an O dangling bond (backed by one Si) with added F near the interface of SiO2 on Si(001) (model 3) (in the amorphous SiO2, 5.4 Å away from interface 1) was studied in TASK (remark: one site in one model; shallow levels aren't counted; a lower structure may be missing; the passivant doesn't stay bonded at the defect; the defect moves or rebonds away from this site), where its stable charge across the gap of Si equals -1 e.